DFT results

PBEsol+D3(BJ) predicts that Rb2Al2As2O (space group C2/m) has an average volume per atom of 22.5 Å³ per atom.
PET-MAD-S 1.6 (machine-learned potential) predicts that CaTcF6 (space group R-3) has an average volume per atom of 18.3 Å³ per atom.
HSE06 predicts that NbIr3Ga2 (space group P4/mmm) (pressurized to 5 GPa) has an average volume per atom of 14.1 Å³ per atom.
MS1 gives Nb2MnFeIr2Al2 (space group P-4m2) (biaxially strained by +1.5% in the (001) plane) an average volume per atom of 14.3 Å³ per atom.
BEEF-vdW gives KNiGaF6 (space group P312) an average volume per atom of 15.8 Å³ per atom.
PBEsol predicts that Y2MnCuSi4 (space group Amm2) has an average volume per atom of 16.5 Å³ per atom.
rev-vdW-DF2 gives Ti2MoSe2Te4 (space group P3m1) an average volume per atom of 25.3 Å³ per atom.
LDA predicts that BaMg2La (space group Fm-3m) has an average volume per atom of 32.6 Å³ per atom.